Formula  Space group  Theory  Second-order elastic constant C33 [GPa]  Second-order elastic constant C44 [GPa]  Poisson's ratio from the Hill-averaged bulk and shear moduli  Polycrystalline longitudinal sound velocity [km/s]  Transverse elastic wave velocity in the polycrystal [km/s]  Debye temperature from elastic constants [K]
CsVCl6  R-3  PBEsol  26.52  3.71  0.305  2.353  1.246  138.6